| compound | space group | case | functional | result |
|---|---|---|---|---|
| CsPdC2N2Br | I4/mmm | at 2 GPa | r2SCAN0 | computed Eg^dir 3.494 eV |
| cesium potassium gold carbide (CsK2Au3C6) | C2/m | - | DFT-HSE06 | V/N 26.7 Å3/atom |
| GdCoPb5 | P4/mmm | - | DFT-HSE06 | V/N 27.4 Å3/atom |
| titanium zirconium molybdenum selenide (Ti2ZrMoSe8) | C2/m | +3% biaxial strain in the (100) plane, other dimensions held | r2SCAN+rVV10 | DOS within ~0.4 eV of EF 0.317 states/eV per atom; spin polarisation near the Fermi level 63.95 %; largest atomic spin magnetic moment 1.713 μ_B; strain energy 16.75 meV per atom; avg. in-plane stress (+ = tension) 3.613 GPa |
| titanium vanadium oxide (TiVO4) | P-421m | - | DFT-HSE06 | largest atomic spin magnetic moment 0.981 μ_B |
| Cs6 F2 O8 S1 Te1 | F-43m | -3% biaxial strain in the (111) plane | DFT-HSE06 | a-axis lattice constant 12.07 angstrom; mass density 4.253 g/cm3; average nearest-neighbor distance 2.230 angstrom; d_min(S–first shell) 1.476 angstrom; maximum first-shell S–neighbour separation r_max 1.476 angstrom; perpendicular strain ε⊥ along the (111) normal 2.373 % |
| Pt-Zn compound Pt3Zn4 | R-3m | - | DFT-r2SCAN | DOS within ~0.2 eV of EF 0.336 states/eV per atom; Voigt–Reuss–Hill shear modulus 35.79 GPa; Young's modulus (Voigt–Reuss–Hill average) 99.74 GPa; elastic modulus C11 230.6 GPa; elastic modulus C12 138.6 GPa; elastic modulus C13 113.1 GPa |
| Rh-Ru-Al compound Rh5RuAl6 | Cmmm | - | DFT-r2SCAN | formation energy per atom -1.14 eV atom⁻¹ |